Calculated properties

| compound | space group | system | theory | remark | result |
|---|---|---|---|---|---|
| clean Ru(0001) surface | - | band of the C-H stretch of CH3 bonded to C (the lower in wavenumber of 2 such; one mode per cell) at the reacting site after the step AlMe2(OiPr) → AlMe(OiPr)* + Me*, slab model with a cell area of 1.0 nm² | GGA-PBEsol | the product may have lower forms | average length of the stretching bonds 1.117 Å |
| otherwise hydrogen-terminated Si(110) surface | - | reaction Br* + H* → HBr(g) (recombinative desorption) at two top atoms that face each other across a trough (Si-Br and Si-H), 1.25 nm² simulation cell | r2SCAN+rVV10 | this method missed its lab check on barriers; no saddle was found | ΔE‡ 3.17 eV |
| MgZnO2 (Pmc2₁) with 6.25% Ta substitution for Zn (1.3×10²¹ cm⁻³) | - | chemically ordered alloy, neutral supercell dopants, host r2SCAN lattice constants, m site symmetry, SOC neglected | LAK on r2SCAN geometries | not checked against measurements; another form is close in energy, and other methods may prefer it; its carriers are neither clearly free nor bound | CB group velocity divided by that of the pristine host, corrected for supercell folding and taken at the level one electron per impurity atom would reach 0.79; spectral weight of the unfolded conduction band at the level corresponding to one electron per dopant 63 %; tantalum admixture in the conduction band at the level reached if each dopant gave one electron 17 %; site-projected conduction-band weight (replaced atom, before doping, at the level reached with one electron per dopant) 2.0 % |
| cleavage of the Si–O bond in the Hf silicate model cluster SiF3-OHf(OH)3 by aqueous HF2⁻ | - | explicit solvation by 3 further H2O, 1 mol dm⁻³ etchant, by an associative mechanism | ωB97M-V/SMD//B3LYP-D4 | this method missed its lab check; the change with temperature is unreliable; the metal has fewer neighbors than in many solids, so may react far more easily than its film; the metal may hold too few waters; forms with a further bridge, which can be much lower, were left out | overall free-energy barrier ΔG‡ (80 °C, largest climb from the reactants or any earlier minimum) 54.9 kJ mol⁻¹; log10 of the Eyring rate constant per bond (s⁻¹) at 80 °C and 1 M etchant 4.7 |
| monoclinic HfO2 | - | (H_{i}–Ta_{Hf}) defect complex, μ_tot(q = +1) = 1 μB, μ_tot(q = 0) = 0 μB, q = +1 in a metastable atomic configuration | HISS | one charge is never the lowest (negative U); a lower electronic state was found; one vibration describes it poorly; such values missed their lab check | Huang-Rhys parameter for charge state +1, from the relaxed geometry of charge state 0 29; effective phonon energy ħΩ in charge state +1, along the +1/0 configuration coordinate 89 meV; Huang-Rhys parameter for charge state 0, from the relaxed geometry of charge state +1 46; effective phonon energy ħΩ in charge state 0, along the +1/0 configuration coordinate 73 meV |
| gaseous Co(EtCp)H | - | name: (ethylcyclopentadienyl)hydridocobalt | CCSD(T)//ωB97X-D3(BJ) | not checked against measurements | IP_vert 8.16 eV; IE_ad (rearranged cation structure) 7.30 eV; EA (vertical) 0.96 eV; EA_ad 1.14 eV; vertical detachment energy of the anion 1.15 eV |
| •Si≡Si3 defect near the HfO2/Si(001) interface | - | 0.7 Å into the Si from interface 2, the lower (001) face of Si against HfO2, total charge 0, reaction: Si-Cl + H2O → Si-OH + HCl | r²SCAN | one path at one site in one model; an end point may not be fully relaxed; more than one step, with one saddle converged; the path dips below its end; not checked against measurements | energy of the transition state relative to the final state 1.30 eV |
| hydroxylated β-Ga2O3(010) with 5.8 terminal and 5.8 bridging OH per nm² | - | etch step *Ga + *OH + HI(g) → *Ga-I + H2O(g) (HI turning OH into H2O), lateral cell size: 1.37 nm² | r2SCAN+rVV10 | the saddle covers only a later part of the step | Δμ_z per cell (TS − initial surface, z pointing out of the surface) -0.48 e Å |
| amorphous TiO2 network | - | reaction Ti-O + H2S → Ti-SH + H-O of one molecule with one Ti-O bond, attack on Ti bonded to 6 O, cleaving one typical 1.96 Å bond to O that links 3 Ti, at 99° and 102° to that bond | PBE0-D3(BJ) on r2SCAN+rVV10 geometries | the same calculation in r2SCAN+rVV10 missed its lab check on reaction energies; a learned potential made the glass; other bonds change too; the search is unsure in glasses with a metal; the attacked bond doesn't fully break | energy of reaction from the separated gas molecule and glass, negative when energetically favored 2.15 eV |
| a shorted capacitor of polar (Pca21) HfO2 (111) between Ru(0001) electrodes | - | 6 cation planes thick, hcp Ru strained to fit the film, abrupt single-domain model, polarization counted from cubic fluorite, with 1 O added for each outermost cation at its top interface, polarized toward the top interface | PBEsol on r2SCAN+rVV10 geometries | not checked against measurements | normal component of the electric field within the film (negative if directed against the polarisation) 5.2 MV/cm |
| a regular Hf-O bond near the interface of orthorhombic HfO2(100) on amorphous SiO2 | - | 0.6 Å into the orthorhombic HfO2 from interface 1, total charge 0, reaction: Hf-O + HF → Hf-F + H-O | r²SCAN | one path at one site in one model; only H's modes are counted, with one too many at the saddle; not checked against measurements | zero-point vibrational energy (ZPVE) correction to the forward barrier height, with H 0.018 eV; zero-point vibrational energy (ZPVE) correction to the forward barrier height, deuterium case 0.013 eV; zero-point contribution to the barrier of the back reaction with hydrogen 0.006 eV; ZPE(transition state) − ZPE(final state) for deuterium 0.004 eV; change in reaction energy due to zero-point energy, for hydrogen 0.012 eV; zero-point vibrational energy (ZPVE) correction to the energy of reaction, deuterium case 0.009 eV |
| ZrSi2 | Cmcm, #63 | P_{i}, most stable site, P takes a site of Si and pushes that atom out, P next to 3 Si and 4 Zr, host Si displaced off the lattice sites | r²SCAN | - | shortest phosphorus-silicon distance 2.34 Å; shortest phosphorus-zirconium distance 2.63 Å; off-centre distance of phosphorus from the closest ideal silicon site (vacated) 0.38 Å |
| amorphous mixed oxide of indium, gallium and zinc in the atomic proportions 5:1:6 | - | 11 O atoms (those within 4 Å of the defect) at an O vacancy holding one H (charge +1; as H on metal; the missing O was bonded to 2 In and 2 Zn; nearest metals Zn at 2.0 Å, In at 2.1 Å, In at 2.1 Å, Ga at 3.7 Å and Ga at 3.7 Å) | r²SCAN | not checked against measurements; a learned potential made the glass; includes a lasting rearrangement of the glass; without the cell's charged background, about 0.2 eV higher per unit of positive charge | average initial-state O 1s BE shift vs. the same atoms in the defect-free cell -0.01 eV |
| amorphous oxide of Ga and Zn in the atomic ratio 1:5 | - | Zn atom (bonded to 3 O; to 4 O without the defect; 1.51 Å from the defect) at an O vacancy (charge 0; the missing O was bonded to 4 Zn; nearest metals Zn at 1.5 Å, Zn at 1.8 Å, Zn at 1.9 Å, Zn at 2.5 Å and Zn at 3.3 Å) | HSE06 on r2SCAN geometries | such values missed their lab check; a learned potential made the glass | ⁶⁷Zn NMR quadrupolar coupling parameter C_Q -16.2 MHz |
| ordered In0.25Al0.75P | P-43m, #215 | C_{In}, atomically ordered alloy, each species in equilibrium with its pure elemental phase | HSE | not checked against measurements | formation energy (E_F = E_g/2) 4.37 eV; q minimizing the formation energy E_f(q) at E_F = E_g/2 above the VBM 1 e; E_f(q = +1, E_F = E_VBM) 3.17 eV; E_f(q = 0, E_F = E_VBM) 4.88 eV; E_f(q = -1, E_F = E_VBM) 6.61 eV |
| bare Al(111) surface | - | ordered monolayer of the thiol C6H5F9S (R-SH → RS* + ½ H2, R = 1H,1H,2H,2H-perfluorohexyl), coverage 3.63 molecules nm⁻², 1 per surface cell | r2SCAN+rVV10 on rev-vdW-DF2 geometries | not checked against measurements | bare-surface work function Φ_0 4.17 eV |